Compound & Space group & System & experiment & Method & Remark & Result \\
\hline
GaN$_{2}$Sc & #164 & - & - & M05 & - & calculated band gap 2.31 eV \\
Ge2Si5 & R3m & - & - & GFN1-xTB (tight binding) & - & volume 22.6 Å³ per atom \\
VMo3Se7Te & P3m1 & - & - & r2SCAN+D3(BJ) & - & density of states within about 0.4 eV of the Fermi level 0.162 states/eV per atom; spin polarisation near the Fermi level -12.91 %; largest spin moment on one atom 1.111 μB \\
Br$_{12}$OsS$_{2}$ & #12 & - & - & r2SCAN meta-GGA & - & magnetic moment 0.13 μB per atom \\
CsInS2 & R-3m & - & - & DFT (PBEsol) & without LO-TO splitting & highest zone-center phonon 277 cm⁻¹ \\
AlCoMnRh & #216 & - & - & TM & - & magnetic moment 1.01 μB per atom \\
FeNiSn & F-43m & - & - & PET-OMat-S (machine-learned potential) & - & shear modulus (Hill average) 32.08 GPa; Young's modulus (Hill average) 87.76 GPa; elastic constant C11 154.6 GPa; elastic constant C12 88.72 GPa; elastic constant C44 31.52 GPa; Poisson's ratio (Hill average) 0.368 \\
URh2Ge2 & I4/mmm & +2.4% uniaxial strain along [100] & unstrained URh2Ge2 (ThCr2Si2 type, I4/mmm): a = 4.155, c = 9.771 Å (polycrystal) & DFT (PBEsol) & - & lattice constant c 10.29 Å; density 11.54 g/cm³; mean distance to the nearest neighbour 2.567 Å; shortest distance from Rh to its first shell of neighbours 2.433 Å; longest distance from Rh to its first shell of neighbours 2.454 Å; mean transverse strain -0.870 % \\
C$_{10}$H$_{8}$I$_{2}$F$_{2}$N$_{2}$Pt & #2 & at 0.5 GPa & - & DD-RSH-CAM & - & calculated smallest direct gap 4.532 eV \\
Zr2TiMoN4 & P2/m & +3% biaxial strain in the (100) plane & - & PET-MAD-S 1.6 (machine-learned potential) & - & volume 11.3 Å³ per atom \\
AuBiTe & #15 & - & - & HSE06 hybrid DFT & - & calculated band gap 0.47 eV \\
CrLi$_{4}$NaO$_{4}$ & #59 & - & - & PBE+U & - & formation energy -1.97 eV per atom \\
CdPb$_{2}$SnTe$_{4}$ & #2 & - & - & DFT (PBEsol) & - & volume 31.2 Å³ per atom \\
Co$_{3}$Ni$_{3}$RuTi & #38 & - & - & r2SCAN meta-GGA & - & density of states within about 0.2 eV of the Fermi level 0.871 states/eV per atom; spin polarisation near the Fermi level -53.79 %; largest spin moment on one atom 2.032 μB \\
BiCd$_{2}$GaO$_{6}$ & #146 & - & - & vdW-DF2 & - & volume 13.7 Å³ per atom \\
N$_{2}$OSSb$_{2}$Th$_{4}$ & #21 & - & - & LAK & - & volume 23.8 Å³ per atom \\